Crystal & Space group & Theory & Result \\
\hline
tetragonal terbium cadmium germanide (Tb₂CdGe₂) & P4/mbm & r²SCAN & ħω_p (intraband, unscreened) 2.94 eV; minimum unscreened ħω_p over polarizations 2.71 eV; lowest plasmon energy ħω_pl 14.75 eV; opaque-surface solar absorptance α_sol 51 %; T_lum (film thickness 10 nm) 21 %; width of the hyperbolic region 0.00 eV \\
orthorhombic Ca-Ni-In compound Ca₂Ni₂In & Immm & r²SCAN & ħω_p (intraband, unscreened) 4.38 eV; minimum unscreened ħω_p over polarizations 3.62 eV; lowest plasmon energy ħω_pl 11.25 eV; Q_LSP (−ε′/ε″) at 633 nm 0.31; opaque-surface solar absorptance α_sol 39 %; T_lum (film thickness 10 nm) 33 % \\
cubic thorium mercury carbide (Th₃HgC) & Pm-3m & r²SCAN & ħω_p (intraband, unscreened) 4.42 eV; lowest plasmon energy ħω_pl 9.25 eV; Q_LSP (−ε′/ε″) at 633 nm 0.18; opaque-surface solar absorptance α_sol 39 %; T_lum (film thickness 10 nm) 20 %; interband ε_2 averaged over 800–2500 nm 32 \\
NbAl2 & Cmcm & r²SCAN & ħω_p (intraband, unscreened) 4.13 eV; minimum unscreened ħω_p over polarizations 3.32 eV; lowest plasmon energy ħω_pl 17.75 eV; opaque-surface solar absorptance α_sol 47 %; T_lum (film thickness 10 nm) 24 %; width of the hyperbolic region 0.00 eV \\
tetragonal Ni-Cu-Zn compound Ni₂CuZn₅ & I4/mmm & r²SCAN & ħω_p (intraband, unscreened) 7.19 eV; minimum unscreened ħω_p over polarizations 6.98 eV; lowest plasmon energy ħω_pl 13.42 eV; Q_LSP (−ε′/ε″) at 633 nm 0.06; opaque-surface solar absorptance α_sol 31 %; T_lum (film thickness 10 nm) 33 % \\
monoclinic yttrium scandium silicide (Y₂Sc₃Si₄) & P2₁/c & r²SCAN & ħω_p (intraband, unscreened) 2.07 eV; minimum unscreened ħω_p over polarizations 1.58 eV; lowest plasmon energy ħω_pl 15.33 eV; opaque-surface solar absorptance α_sol 51 %; T_lum (film thickness 10 nm) 28 %; width of the hyperbolic region 0.00 eV \\
cubic Sc-Fe-Zn compound ScFe₄Zn & F-43m & r²SCAN & ħω_p (intraband, unscreened) 3.73 eV; lowest plasmon energy ħω_pl 14.57 eV; Q_LSP (−ε′/ε″) at 633 nm 0.22; opaque-surface solar absorptance α_sol 37 %; T_lum (film thickness 10 nm) 25 %; interband ε_2 averaged over 800–2500 nm 53 \\
tetragonal Ru-Cr-Al compound Ru₂CrAl & P4/mmm & r²SCAN & ħω_p (intraband, unscreened) 3.48 eV; minimum unscreened ħω_p over polarizations 3.19 eV; lowest plasmon energy ħω_pl 6.77 eV; Q_LSP (−ε′/ε″) at 633 nm 0.02; opaque-surface solar absorptance α_sol 40 %; T_lum (film thickness 10 nm) 17 % \\
monoclinic La-Cu-Au compound La₃Cu₄Au₂ & C2/m & r²SCAN & ħω_p (intraband, unscreened) 4.75 eV; minimum unscreened ħω_p over polarizations 3.94 eV; lowest plasmon energy ħω_pl 11.65 eV; Q_LSP (−ε′/ε″) at 633 nm 1.6; opaque-surface solar absorptance α_sol 33 %; T_lum (film thickness 10 nm) 51 % \\
hexagonal Ba-Co-Ga-Al compound BaCo₂Ga₆Al₃ & P6/mmm & r²SCAN & ħω_p (intraband, unscreened) 3.22 eV; minimum unscreened ħω_p over polarizations 2.80 eV; lowest plasmon energy ħω_pl 13.50 eV; opaque-surface solar absorptance α_sol 43 %; T_lum (film thickness 10 nm) 14 %; width of the hyperbolic region 0.16 eV \\
monoclinic Mg-Pd-Cu compound Mg₂Pd₄Cu₃ & C2/m & r²SCAN & ħω_p (intraband, unscreened) 5.82 eV; minimum unscreened ħω_p over polarizations 5.21 eV; Q_LSP (−ε′/ε″) at 633 nm 0.55; opaque-surface solar absorptance α_sol 32 %; T_lum (film thickness 10 nm) 31 %; width of the hyperbolic region 0.00 eV \\
tetragonal Zr-Ti-Ru compound ZrTi₂Ru₃ & P4/mmm & r²SCAN & ħω_p (intraband, unscreened) 4.52 eV; minimum unscreened ħω_p over polarizations 4.39 eV; lowest plasmon energy ħω_pl 11.30 eV; opaque-surface solar absorptance α_sol 43 %; T_lum (film thickness 10 nm) 12 %; width of the hyperbolic region 0.00 eV \\
monoclinic scandium copper silicide (ScCu₂Si₃) & C2/m & r²SCAN & ħω_p (intraband, unscreened) 3.69 eV; minimum unscreened ħω_p over polarizations 2.58 eV; lowest plasmon energy ħω_pl 17.39 eV; opaque-surface solar absorptance α_sol 43 %; T_lum (film thickness 10 nm) 18 %; width of the hyperbolic region 0.00 eV \\
LaIrGeSi2 & I4mm & r²SCAN & ħω_p (intraband, unscreened) 3.65 eV; lowest plasmon energy ħω_pl 16.28 eV; opaque-surface solar absorptance α_sol 46 %; T_lum (film thickness 10 nm) 24 %; width of the hyperbolic region 0.00 eV; interband ε_2 averaged over 800–2500 nm 28 \\
orthorhombic Sr-Ir-In-Ga compound SrIrIn₃Ga & Pmma & r²SCAN & ħω_p (intraband, unscreened) 3.26 eV; minimum unscreened ħω_p over polarizations 2.31 eV; lowest plasmon energy ħω_pl 12.72 eV; opaque-surface solar absorptance α_sol 43 %; T_lum (film thickness 10 nm) 17 %; width of the hyperbolic region 0.00 eV \\
tetragonal ordered EuCd₀.₅Zn₀.₅ & P4/mmm & r²SCAN & ħω_p (intraband, unscreened) 3.33 eV; lowest plasmon energy ħω_pl 8.86 eV; Q_LSP (−ε′/ε″) at 633 nm 0.30; opaque-surface solar absorptance α_sol 41 %; T_lum (film thickness 10 nm) 39 %; width of the hyperbolic region 0.00 eV \\
tetragonal Hf-Zr-Zn compound Hf₂ZrZn₃ & P4/mmm & r²SCAN & ħω_p (intraband, unscreened) 2.19 eV; minimum unscreened ħω_p over polarizations 2.05 eV; lowest plasmon energy ħω_pl 15.85 eV; opaque-surface solar absorptance α_sol 44 %; T_lum (film thickness 10 nm) 17 %; width of the hyperbolic region 0.00 eV \\
hexagonal Ag-In compound Ag₃In₅ & P6₃/mcm & r²SCAN & ħω_p (intraband, unscreened) 6.27 eV; minimum unscreened ħω_p over polarizations 5.52 eV; lowest plasmon energy ħω_pl 10.27 eV; Q_LSP (−ε′/ε″) at 633 nm 1.8; opaque-surface solar absorptance α_sol 14 %; T_lum (film thickness 10 nm) 17 % \\
tetragonal ordered ScZrSb₀.₅As₀.₅ & I4mm & r²SCAN & ħω_p (intraband, unscreened) 3.46 eV; minimum unscreened ħω_p over polarizations 2.40 eV; lowest plasmon energy ħω_pl 16.93 eV; opaque-surface solar absorptance α_sol 46 %; T_lum (film thickness 10 nm) 33 %; width of the hyperbolic region 0.00 eV \\
tetragonal Th-In compound Th₂In & I4/mcm & r²SCAN & ħω_p (intraband, unscreened) 3.56 eV; minimum unscreened ħω_p over polarizations 3.17 eV; lowest plasmon energy ħω_pl 13.10 eV; Q_LSP (−ε′/ε″) at 633 nm 0.47; opaque-surface solar absorptance α_sol 29 %; T_lum (film thickness 10 nm) 17 % \\
tetragonal Li-Zr-Ir compound LiZr₃Ir₄ & I4/mmm & r²SCAN & ħω_p (intraband, unscreened) 5.08 eV; minimum unscreened ħω_p over polarizations 3.62 eV; lowest plasmon energy ħω_pl 13.92 eV; Q_LSP (−ε′/ε″) at 633 nm 0.05; opaque-surface solar absorptance α_sol 41 %; T_lum (film thickness 10 nm) 24 % \\
orthorhombic Mg-Cu-Zn compound MgCu₅Zn₂ & Immm & r²SCAN & ħω_p (intraband, unscreened) 7.81 eV; minimum unscreened ħω_p over polarizations 7.61 eV; lowest plasmon energy ħω_pl 12.32 eV; Q_LSP (−ε′/ε″) at 633 nm 1.4; opaque-surface solar absorptance α_sol 21 %; T_lum (film thickness 10 nm) 31 % \\
tetragonal Ca-Au-Zn compound CaAu₅Zn & I-4m2 & r²SCAN & ħω_p (intraband, unscreened) 5.16 eV; minimum unscreened ħω_p over polarizations 4.78 eV; Q_LSP (−ε′/ε″) at 633 nm 0.62; opaque-surface solar absorptance α_sol 31 %; T_lum (film thickness 10 nm) 29 %; width of the hyperbolic region 0.00 eV \\
tetragonal Ti-W-Zn compound TiWZn & P4/nmm & r²SCAN & ħω_p (intraband, unscreened) 2.54 eV; minimum unscreened ħω_p over polarizations 1.46 eV; lowest plasmon energy ħω_pl 14.97 eV; opaque-surface solar absorptance α_sol 40 %; T_lum (film thickness 10 nm) 14 %; width of the hyperbolic region 0.00 eV \\
tetragonal Sc-Ni-Pd-Au compound ScNiPdAu & I-4m2 & r²SCAN & ħω_p (intraband, unscreened) 4.36 eV; minimum unscreened ħω_p over polarizations 3.63 eV; lowest plasmon energy ħω_pl 11.00 eV; opaque-surface solar absorptance α_sol 44 %; T_lum (film thickness 10 nm) 22 %; width of the hyperbolic region 0.00 eV \\
BaRh2Sb2 & P4/nmm & r²SCAN & ħω_p (intraband, unscreened) 3.87 eV; minimum unscreened ħω_p over polarizations 2.32 eV; lowest plasmon energy ħω_pl 12.74 eV; Q_LSP (−ε′/ε″) at 633 nm 0.15; opaque-surface solar absorptance α_sol 44 %; T_lum (film thickness 10 nm) 42 % \\
orthorhombic La-Pd compound LaPd₅ & Cmmm & r²SCAN & ħω_p (intraband, unscreened) 3.81 eV; minimum unscreened ħω_p over polarizations 3.67 eV; lowest plasmon energy ħω_pl 9.35 eV; opaque-surface solar absorptance α_sol 47 %; T_lum (film thickness 10 nm) 25 %; width of the hyperbolic region 0.00 eV \\
tetragonal V₃Ga (vanadium-gallium) & P4/mmm & r²SCAN & ħω_p (intraband, unscreened) 2.59 eV; minimum unscreened ħω_p over polarizations 2.29 eV; lowest plasmon energy ħω_pl 18.66 eV; opaque-surface solar absorptance α_sol 42 %; T_lum (film thickness 10 nm) 17 %; width of the hyperbolic region 0.00 eV \\
tetragonal Sc-Mo compound Sc₃Mo₄ & I4/mmm & r²SCAN & ħω_p (intraband, unscreened) 4.05 eV; minimum unscreened ħω_p over polarizations 2.35 eV; lowest plasmon energy ħω_pl 11.12 eV; opaque-surface solar absorptance α_sol 41 %; T_lum (film thickness 10 nm) 17 %; width of the hyperbolic region 0.00 eV \\
tetragonal Ir-Cr-Al compound Ir₂CrAl & P4/mmm & r²SCAN & ħω_p (intraband, unscreened) 4.34 eV; minimum unscreened ħω_p over polarizations 3.70 eV; lowest plasmon energy ħω_pl 17.80 eV; opaque-surface solar absorptance α_sol 42 %; T_lum (film thickness 10 nm) 19 %; width of the hyperbolic region 0.00 eV \\
Y4Ru3Pt & Pmmm & r²SCAN & ħω_p (intraband, unscreened) 5.60 eV; minimum unscreened ħω_p over polarizations 5.10 eV; lowest plasmon energy ħω_pl 11.45 eV; Q_LSP (−ε′/ε″) at 633 nm 0.33; opaque-surface solar absorptance α_sol 41 %; T_lum (film thickness 10 nm) 37 % \\
La8IrIn2 & C2/m & r²SCAN & ħω_p (intraband, unscreened) 2.30 eV; minimum unscreened ħω_p over polarizations 1.84 eV; lowest plasmon energy ħω_pl 11.21 eV; Q_LSP (−ε′/ε″) at 633 nm 0.20; opaque-surface solar absorptance α_sol 38 %; T_lum (film thickness 10 nm) 20 % \\